Calculated properties

InGaZnO₄ in the amorphous state, In atom (bonded to 6 O; 3.93 Å from the defect) at interstitial H (charge -1; as H on metal; nearest metals Ga at 1.6 Å, Zn at 1.8 Å, Zn at 2.9 Å, Zn at 3.2 Å and Zn at 3.3 Å) | LAK on r2SCAN geometries (remark: such values missed their lab check, which had only other elements; a learned potential made the glass; the structure isn't a minimum in HSE06; usually not the lowest form at this charge) | C_Q(¹¹⁵In): 118 MHz
amorphous Al₂O₃ surface with OH at an areal density of 7.2 nm⁻², N atom (bonded to 2 C and Si; one of 2 alike) of intact adsorbed SiH(NMe2)3, coverage 0.90 per nm² | r2SCAN on r2SCAN+rVV10 geometries (remark: one small patch, and a learned potential made the glass; the surface is metastable, as it has a lower form) | atoms-in-molecules (AIM) charge on N in the ground state: -1.57 e | final-state Bader charge of N, including the core-hole charge: -1.33 e | screening electrons gained by the adsorbate with the core hole (Bader count, which overstates charge transfer): 0.09 | initial-state N 1s CLS range over like atoms (max − min): 0.33 eV
gaseous ZrCl(NMe2)⁺, doublet, cation of: chloro(dimethylamido)zirconium | ωB97X-D3(BJ) | Zr-Cl internuclear distance: 2.274 Å | Zr-N internuclear distance: 1.931 Å | Cl–Zr–N valence angle: 107 degrees
reaction Mo(CH2CHCH2)(Cp)* → Mo(Cp)* + CH2CHCH2* on Mo(321) | rev-vdW-DF2 (remark: this method missed its lab check) | activation energy from the adsorbed reactant: 1.15 eV
Mn-doped, O-deficient tetragonal HfO₂ (P42/nmc) with Mn on 3.12% of cation sites and compensating vacancies on 1.56% of O sites, stress-free, one quasi-random Hf31MnO63 cell | r2SCAN+rVV10 | effective number of nearest neighbors of Mn: 4.9 | d_mean(Mn), bond length: 2.138 Å | effective number of nearest neighbors of Hf: 6.6 | d_mean(Hf), bond length: 2.132 Å | effective number of nearest neighbors of O: 3.3 | d_mean(O), bond length: 2.133 Å
model Mo native-oxide surface (amorphous MoO₃, 4.1 OH sites/nm²) with respect to amorphous HfO₂ (6.7 OH sites/nm²), initial uptake of tetrakis(tert-butoxo)hafnium with no inhibitor, precursor at 10 Pa | transition-state theory on HSE06-D3(BJ)//r2SCAN+rVV10 (no better than guessing on published processes) (remark: r2SCAN+rVV10 missed its lab check on sticking probabilities; first steps on ideal surfaces, not a film's selectivity; one patch of a glass that a learned potential made; this approach missed its lab check on selectivity; uptake on oxidised Mo may be too high) | log₁₀(r(oxidised Mo)/r(HfO₂)), T = 150 °C: 0.0 | log₁₀(r(oxidised Mo)/r(HfO₂)), T = 250 °C: 0.0 | log₁₀(r(oxidised Mo)/r(HfO₂)), T = 350 °C: 0.0
the aqueous cleavage of the Si-O bond of Si(OH)3-OB(OH)2 (a cluster model of borosilicate glass) by water (helped by H3PO4), 3 further explicit waters, etchant at 1 mol/L, associative path | PBE0-D3(BJ)/SMD//B3LYP-D4 (remark: this method missed its lab check) | Gibbs free energy of activation ΔG‡ at 25 °C for the greatest climb from the reactants or any previously reached minimum: 67.8 kJ/mol | log10 k (Eyring, per bond, k in s⁻¹, 25 °C, 1 M etchant): 0.9
bixbyite In₂O₃ (Ia3̄), Au_In defect, in its lowest form at each charge | r²SCAN (remark: its two charges lie on unlike sites or axes; not checked against measurements) | (2+/0) thermodynamic transition level above the valence band edge: 0.81 eV | pressure coefficient of ε(+2/0) − EV: 13 meV/GPa | pressure dependence of the (+2/0) level depth below EC, d(EC − ET)/dP: 21 meV/GPa